DFT results

| Formula | Space group | Case | Method | Remark | Result |
|---|---|---|---|---|---|
| CoCl$_3$ | C2/m | 2D slab, 2-layer-thick film | HISS | - | calculated band gap 4.06 eV |
| HfSn2S3Se3 | - | Pb substituting for Sn (next to 4 S and 2 Se) in a sheet, 25% Pb | DFT-LDA | - | ionization potential 6.30 eV |
| Cd2HgSeTe2 | Cm | (010) surface, 4.5 Å film | DFT (PBEsol) | - | electron affinity 3.65 eV |
| Pt$_2$AuCu(11$\bar{2}$0) | R$\bar{3}$m | 12.4-Å-thick slab | r²SCAN+D3(BJ) | - | work function 5.09 eV |
| In$_4$N$_3$P | P3m1 | In-site Cd (CdIn) (site 2 of 4), 1-in-16 replacement | r2SCAN meta-GGA | doubtful | substitution energy 0.92 eV |
| TiNiAl2 | Cmcm | (001) surface, 9.4 Å film | DFT (PBEsol) | - | density of states within about 0.2 eV of the Fermi level 0.891 states/eV per atom |
| SnSTe | C2 | neutral O interstitial (O$_\text{i}$), 36 atoms/cell | HSE06 hybrid DFT | - | largest shift of a host atom 0.615 Å |
| Ru$_3$Ir$_8$ | C2/m | - | DFT (PBEsol) | - | mean distance from Ru to its 12 nearest neighbours 2.694 Å |
| Hg2Al3GaSe4Te4 | C2 | - | r²SCANh | - | calculated band gap 1.68 eV |
| Zr$_2$TiVN$_4$ | R3m | - | r2SCAN meta-GGA | - | formation energy -1.68 eV per atom |
| Ti$_4$N$_5$(100) | I4/m | 13.2-Å-thick slab | PET-OMAD-S (machine-learned potential) | - | surface energy 1.73 J/m² |
| cubic antiperovskite La$_3$AlN | - | - | HSE06 hybrid DFT | - | density of states within about 0.4 eV of the Fermi level 0.416 states/eV per atom |
| Sc2SnN | R-3m | (11-20) surface, 4.9 Å film | SevenNet-l3i5 (machine-learned potential) | - | surface energy 1.07 J/m² |
| IrPTe | Pca21 | (010) surface, 18.2 Å film | DFT-LDA | - | electron affinity 4.58 eV |
| Sc$_3$NiAu$_2$ | P4/mmm | Au-site Cd (CdAu), 1-in-8 replacement | r²SCAN+SOC | doubtful | substitution energy 1.20 eV |
| CsCaSbBr$_6$(11$\bar{2}$0) | P312 | 3.7-Å-thick slab | HSE06 hybrid DFT | - | ionization potential 6.83 eV |
| IrCo$_2$Ni(11$\bar{2}$0) | P$\bar{6}$m2 | 7.8-Å-thick slab | r²SCAN+rVV10 | - | work function 4.57 eV |
| Na$_3$TeF | Pm$\bar{3}$m | Te-site S (STe), 1-in-8 replacement | DFT (PBEsol) | - | onset of strong absorption (10 per μm) 3.281 eV; reflectance at 589 nm 15.98 %; refractive index at 589 nm 2.332; extinction coefficient at 589 nm 0.004 |
| Ti$_8$C$_3$N$_5$ | P$\bar{1}$ | - | r²SCAN+rVV10 | - | density of states within about 0.4 eV of the Fermi level 0.332 states/eV per atom |
| Pt$_3$Ni$_2$Al | Cmmm | - | EAM (force field) | - | bulk modulus 202 GPa |
| SrCa4S5 | C2/m | (110) surface, 11.4 Å film | BEEF-vdW | - | ionization potential 4.88 eV |
| MgAu$_4$CuAl$_2$(10$\bar{1}$0) | R$\bar{3}$m | 6.4-Å-thick slab | vdW-DF-cx | doubtful: the cells may differ in a second way, such as a distortion that only some of them made, so their differences needn't come from the stated change | density of states within about 0.2 eV of the Fermi level 0.304 states/eV per atom |
| CoNiCu$_2$(11$\bar{2}$0) | P3m1 | 7.4-Å-thick slab | DFT (PBEsol) | - | surface energy 2.36 J/m² |
| Ti$_4$Co$_7$Ge$_6$ | Im$\bar{3}$m | Ti-site Li (LiTi), 1-in-8 replacement | DFT (PBEsol) | - | density of states within about 0.4 eV of the Fermi level 0.588 states/eV per atom |
| La$_2$PdZn | P2$_1$/m | - | DFT (PBEsol) | - | bulk modulus 51 GPa |
| Mg7CdSi4 | P-43m | - | r2SCAN meta-GGA | - | energy of mixing from Mg2Si and Cd2Si in the Fm-3m structure -6.332 meV/atom |
| Sc$_2$TiO$_5$ | Cmc2$_1$ | Sc-site Hf (HfSc) (site 1 of 2), 1-in-12 replacement | HSE06 hybrid DFT | doubtful: it includes the strain energy of another functional's geometry | substitution energy 0.70 eV |
| Mg2RhAl3 | P63/mmc | (10-10) surface, 13.6 Å film | r2SCAN meta-GGA | - | work function 3.83 eV |
| Ti$_2$C | I4$_1$/amd | Ti-site Sn (SnTi), 1-in-16 replacement | HSE06 hybrid DFT | - | substitution energy 2.79 eV |
| NbAsO$_5$ | P4/n | Nb-site Ge (GeNb), 1-in-8 replacement | DFT (PBEsol) | - | calculated widest gap near the Fermi level 2.501 eV; calculated gap between filled and empty levels 0.000 eV |
| Ba$_4$Bi$_2$S | C2/m | neutral interstitial S (S$_\text{i}$), 28 atoms/cell | r2SCAN meta-GGA | - | largest shift of a host atom 1.044 Å |
| CsNaPtAs$_2$ | Cmcm | - | DFT (PBEsol) | - | hole mass (harmonic mean over directions) 0.414 m_e; shear modulus (Hill average) 15.12 GPa; Young's modulus (Hill average) 37.89 GPa; Poisson's ratio (Hill average) 0.253; longitudinal speed of sound in a polycrystal 2.702 km/s |